Computed values

Formula & System & Method & Remark & Lower bound on the uptake rate on Cu(111) relative to that on SiO2 at 150 °C, as log10 & Lower bound on the uptake rate on Cu(111) relative to that on SiO2 at 250 °C, as log10 & Lower bound on the uptake rate on Cu(111) relative to that on SiO2 at 350 °C, as log10 & Upper bound of log_10(r_Cu(111)/r_SiO2), r = uptake rate, at 150 °C & Upper bound of log_10(r_Cu(111)/r_SiO2), r = uptake rate, at 250 °C & Upper bound of log_10(r_Cu(111)/r_SiO2), r = uptake rate, at 350 °C \\
\hline
clean Cu(111) vs. amorphous SiO2 with 4.1 OH/nm² & initial uptake of methoxo(methyl)bis(methylcyclopentadienyl)hafnium after the inhibitor acetylacetone (enol) (100 Pa; a layer with a one-molecule gap in each cell wherever it stays), at 10 Pa precursor & transition-state theory on rev-vdW-DF2//r2SCAN+rVV10 (no better than guessing on published processes) & this method missed its lab check on sticking probabilities; first steps on ideal surfaces, not a film's selectivity; one patch of a glass that a learned potential made; the limits are for a further step that takes 1 s or no time; the reference surface relaxed to a lower form; the slab has a lower form; this approach missed its lab check on selectivity; uptake on Cu(111) is rough & -11.7 & -10.0 & -8.3 & -3.4 & -3.3 & -2.7 \\